Computed values

| formula | space group | functional | DOS near E_F (about ±0.2 eV) [states/eV per atom] | electron spin polarization in an energy window around E_F [%] | polycrystalline shear modulus in the Voigt-Reuss-Hill approximation [GPa] | Hill-averaged Young's modulus [GPa] | elastic constant C11 [GPa] | elastic constant C12 [GPa] |
|---|---|---|---|---|---|---|---|---|
| Rh5CoAl4 | No. 123 | DFT (PBEsol) | 0.566 | -64.95 | 107.1 | 276.0 | 338.6 | 146.4 |